DFT results

polar Pca2₁ HfO2 containing Y on 12.5% of cation sites together with compensating O-site vacancies on 3.12% of O sites, (111) film at +2% biaxial strain, one quasi-random Hf28Y4O62 cell, uniform polarization reversal through the tetragonal structure by DFT-PBEsol (remark: not checked against measurements) -> polarization switching barrier 31.6 meV per formula unit, ΔE(reversed − initial), same dopant site occupancy 27.3 meV per formula unit, spontaneous polarization P_s (half the switched charge along c) 37.0 μC cm⁻²
F-43m phase of BAs with Zn-for-B substitution at 6.25% of the B positions (doping level 2.3×10²¹ cm⁻³), periodic array of neutral dopants, at the undoped r2SCAN lattice, no spin-orbit coupling by HSE06 on r2SCAN geometries (remark: not checked against measurements) -> energy of the lowest VBM-derived level in the doped crystal relative to the undoped VBM -1.291 eV, spectral weight of the lowest sublevel of the split valence band edge 14 %, change in energy with doping of the next-to-lowest level arising from valence band edge splitting 0.474 eV, spectral weight of the second-lowest sublevel of the split valence band edge 82 %